First-principles data

MACE-MPA-0 (machine-learned potential) gives Ca2CdZn2O5 [R3m] an elastic stiffness constant C44 of 11.29 GPa, a ν_H of 0.398, a longitudinal sound speed in the polycrystalline material of 5.101 km/s, a polycrystalline transverse sound velocity of 2.097 km/s and a Debye temperature Θ_D from the average sound velocity of 282.8 K.
PET-MAD-S 1.6 (machine-learned potential) gives Bi2P2Se3 [R-3m] (remark: doubtful: it relaxed to a cell whose proportions differ from the given one's by over 8%) an elastic stiffness constant C44 of 7.67 GPa.
PET-OMAD-S (machine-learned potential) predicts that HfTa2CN2 [P3m1] has an elastic stiffness constant C44 of 186.2 GPa, a ν_H of 0.285, a longitudinal sound speed in the polycrystalline material of 5.603 km/s, a polycrystalline transverse sound velocity of 3.071 km/s and a Debye temperature Θ_D from the average sound velocity of 459.0 K.
PET-OMat-S (machine-learned potential) gives Hg2Zn2S3Se [P3m1] an elastic stiffness constant C44 of 20.14 GPa, a ν_H of 0.324, a longitudinal sound speed in the polycrystalline material of 3.706 km/s, a polycrystalline transverse sound velocity of 1.893 km/s and a Debye temperature Θ_D from the average sound velocity of 217.9 K.